Simulation summary

Calculations on As on Al's site in alpha-Al2O3 [R-3c] (charge +1, spin 1/2, about C3 symmetry, nucleus: Al with 6 O at 1.85 to 1.97 Å, 3.54 Å from the atom with the most spin, mean of 3 alike) with r2SCAN on HSE06 geometries (remark: this charge is never the stable one; the sign means little, as η is near 1) yield a quadrupole coupling constant C_Q(²⁷Al) of 1.90 MHz. With r2SCAN+rVV10, we obtain for the reaction B2H6(g) → BH3* + BH3* (dissociative adsorption; the two halves go to opposite ends of two neighbouring dimers) at whichever two nearby dimer atoms give the lowest path (bare Si and bare Si) on adsorbate-free Si(001)-(2×1) (2.36 nm² simulation cell) (remark: this method missed its lab check on barriers) an activation energy referenced to an intermediate of 0.81 eV, an E_TS relative to separated reactants of -0.13 eV and a reverse reaction barrier of 1.09 eV. Calculations on an O atom (neighbours Ga at 1.85 Å (which has 4 O), Ga at 1.86 Å (4 O), In at 2.21 Å (5 O); 2.96 Å from the defect) at an O vacancy holding one H (charge +1; as H on metal; the missing O was bonded to 2 In and 1 Ga; nearest metals Ga at 2.0 Å, In at 2.1 Å, In at 2.7 Å, Ga at 3.0 Å and Zn at 3.3 Å) in amorphous InGaZnO4 with a low mass density of 5.53 g cm⁻³ with r2SCAN ΔSCF (remark: not checked against measurements; a learned potential made the glass; without the cell's charged background, about 0.2 eV higher per unit of positive charge) yield an O 1s core-level shift (CLS) from the mean O binding energy in the pristine film of 0.24 eV. Calculations on the gas-phase dissociation TaMe4 → TaMe3 + CH3 with ωB97M-V//ωB97X-D3(BJ) (remark: not checked against measurements; a structure keeps a stray imaginary mode; a ground state's spin is unsure; spin-contaminated) yield a bond dissociation energy at 0 K of 3.06 eV. With rev-vdW-DF2, we obtain for carbon replacing one aluminum atom in the outermost layer of the (110) surface of RuAl terminated by aluminum and ruthenium (structural relaxation displaces carbon from the site) a height of C relative to the top atomic plane of the clean surface of -0.71 Å, an off-site displacement of C of 1.07 Å, a C–Ru nearest-neighbour distance of 1.99 Å, a C–Al nearest-neighbour distance of 2.13 Å, a partial charge on C from Bader analysis of -0.88 e and a maximum relaxation distance of any host atom of 0.20 Å. Calculations on the gas-phase dissociative electron attachment e⁻ + Ta(O)Me3 → TaMe3 + O⁻ with ωB97M-V//ωB97X-D3(BJ) (remark: not checked against measurements; a ground state's spin is unsure; spin-contaminated) yield a thermodynamic threshold energy at 0 K of 7.07 eV. With r2SCAN on rescaled PBEsol geometries, we obtain for a freestanding nanowire (growth direction [110], diameter 1.31 nm) of cubic CoAl [Pm-3m, no. 221] (wire stoichiometry Al24Co24, 48 atoms in the 1D unit cell) (remark: not checked against measurements) an E − E_bulk per atom at 0 K of 0.590 eV/atom and an effective surface energy γ_eff at 0 K (excess energy per nominal area) of 2.76 J m⁻². With optB88-vdW//r2SCAN+rVV10, we obtain for the reaction O-H* + HfCp(NMe2)3 → O-Hf(C5H5)(NMe2)2* + HNMe2 (HfCp(NMe2)3 = (cyclopentadienyl)tris(dimethylamido)hafnium) at a full inhibitor layer of butanoic acid (bound by nPrCOOH + OH* → C4H7O2* + H2O; 3.4 per nm²), less one molecule per cell, on a-SiO2 slab with 4.1 surface OH per nm² (1.45 nm² periodic slab model) (remark: not checked against measurements; one patch of a glass that a learned potential made; the slab has a lower form) a reaction energy from the separated reactants to the adsorbed products of -2.45 eV. Calculations on W [Im-3m] (in biaxial tension in (111), equal strains in the plane, free along its normal) with DFT (r2SCAN) (remark: not checked against measurements; approximate; only a few wavevectors were tested) yield a Cauchy stress at the first lattice instability (soft-phonon type) of 46.3 GPa and a biaxial engineering strain at first instability of 11.9 %. With rev-vdW-DF2, we obtain for the adsorbed Cl atom on suspended monolayer GeS with the puckered, black-phosphorus-like structure (remark: one charge is never the lowest in HSE06 (negative U); its spin or shape changed in this method; such values missed their lab check) a (0/−1) defect level above the top of the valence band of 0.59 eV, a (0/−1) defect level below the bottom of the conduction band of 1.06 eV and a charge-state transition energy E(0/-1) on the absolute vacuum scale of -4.56 eV. With LAK on r2SCAN geometries, we obtain for a Zn atom (bonded to 4 O at 1.93 to 2.08 Å) in amorphous In-Ga-Zn oxide (In:Ga:Zn = 5:1:3) (defect-free, quenched sample 3) (remark: such values missed their lab check; a learned potential made the glass) a ⁶⁷Zn C_Q of 23.7 MHz. With LAK on r2SCAN geometries, we obtain for an O atom (bonded to 4 In; 3.76 Å from the defect) at interstitial H (charge -1; as H on metal; nearest metals In at 1.7 Å, Ga at 2.3 Å, In at 3.0 Å, Ga at 3.2 Å and Ga at 3.2 Å) in amorphous indium-gallium oxide (3:1 In:Ga) (remark: such values missed their lab check; a learned potential made the glass; the structure isn't a minimum in HSE06; usually not the lowest form at this charge; includes a lasting rearrangement of the glass) a C_Q(¹⁷O) of -1.50 MHz.